cubic AgMgPtSc in F-43m, No. 216 by PET-OMAD-S (machine-learned potential) → polycrystalline longitudinal elastic wave velocity vl 4.155 km/s, S-wave velocity of the polycrystalline material 2.012 km/s, θD^el 261.0 K
tetragonal Au2GaTi3 in P4/mmm, No. 123 by PBEsol (remark: without LO-TO splitting) → highest Γ-point phonon frequency 260 1/cm
tetragonal Ba2IrNZn in P4/mmm, No. 123, +2% strain along [110], no Poisson relaxation by HISS (remark: without LO-TO splitting) → highest Γ-point phonon frequency 807 1/cm
tetragonal ThNBr (thorium nitride bromide) in P4/nmm, No. 129, (001) plane strained biaxially by -1.5%, remaining dimensions unchanged by PBEsol (remark: doubtful: it relaxed to a cell whose proportions differ from the given one's by over 8%) → ΔE vs. the undeformed cell 7.369 meV/atom, average in-plane stress (σxx + σyy)/2 (tensile > 0) -3.853 GPa